[r²SCAN+rVV10] CsPdBr₃ (space group P6₃/mmc): max. atomic moment = 1.07 μB, magnetic polarization J = 0.00 T, energetic preference for ferromagnetism over the lowest-lying alternative ordering = -59 meV per magnetic atom
[r²SCAN+U+rVV10] FeNbO₄ (space group C2/m): max. atomic moment = 3.93 μB, magnetic polarization J = 0.00 T, energetic preference for ferromagnetism over the lowest-lying alternative ordering = -88 meV per magnetic atom
[r²SCAN+rVV10] ScCr₂VO₆ (space group R3): max. atomic moment = 2.41 μB, magnetic polarization J = 0.00 T, energetic preference for ferromagnetism over the lowest-lying alternative ordering = -25 meV per magnetic atom
[DFT-r2SCAN] CsCoFeO₄ (space group P6₃): max. atomic moment = 3.23 μB, magnetic polarization J = 0.00 T, energetic preference for ferromagnetism over the lowest-lying alternative ordering = -689 meV per magnetic atom